Calculated properties

With DFT-HSE06, we obtain for Fe3Rh2 (P4/mmm) a net magnetization of 2.43 μB/atom. Measurements on Fe0.6Rh0.4 (alloy) find a saturation moment per atom of 2.26 μB (0 K). Calculations on Al2Pt4MnCr (P4mm, tetragonal) with AM05 yield a net magnetization of 0.00 μB/atom. Calculations on Ni3Pt2Co2 (C2/m, monoclinic) (+0.8% [010] uniaxial strain) with DFT-PBEsol yield a net magnetization of 0.90 μB/atom. Calculations on Fe3Al (Fm-3m) (+2% biaxial strain in the (111) plane) with DFT-r2SCAN yield a net magnetization of 1.89 μB/atom. As measured, unstrained Fe3Al (Fm-3m) has a saturation moment per atom of 1.3 μB. With DFT-HSE06, we obtain for Ni2Pd4Ti2B (I4/mmm, tetragonal) a net magnetization of 0.34 μB/atom. Calculations on NiCu2SrF8 (P2/m, monoclinic) with DFT-r2SCAN (remark: not the ground state) yield a net magnetization of 0.33 μB/atom. Calculations on Ni5PtFe4Mn2 (Pmm2, orthorhombic) with DFT-PBEsol yield a net magnetization of 1.48 μB/atom. With DFT-HSE06, we obtain for MnScCl5 (C2/c, monoclinic) (↑↓↑↓ spin order) a net magnetization of 0.00 μB/atom. Calculations on DyCu2Si2 (I4/mmm) (+2% uniaxial strain along [001], other dimensions held) with PBEsol+SOC (remark: doubtful: the cells may be in different spin or electronic states, so their differences needn't come from the stated change) yield a net magnetization of 0.92 μB/atom. With DFT-PBEsol, we obtain for TiAl2MnO6 (R3, rhombohedral) (ε_biax = +1% in the (0001) plane, all other strains zero) (remark: not the ground state) a net magnetization of 0.50 μB/atom. With DFT-r2SCAN, we obtain for CuPd4Mn (P-1, triclinic) a net magnetization of 0.00 μB/atom. Calculations on Co3Mo2 (R-3m, rhombohedral) with DFT-r2SCAN yield a net magnetization of 1.24 μB/atom. With DFT-HSE06, we obtain for Pd4Fe3 (R3, rhombohedral) a net magnetization of 1.58 μB/atom. With LDA+U, we obtain for Co2Cu2TeO6 (C2/m, monoclinic) a net magnetization of 0.55 μB/atom. Calculations on C18H19I2FeN6O3S2 (Cc, monoclinic) with r²SCAN+rVV10 (remark: doubtful: the run may have ended in a false, metastable or unconverged electronic or spin state) yield a net magnetization of 0.10 μB/atom. Calculations on CdMnPbF6 (P312, trigonal) with BEEF-vdW yield a net magnetization of 0.56 μB/atom.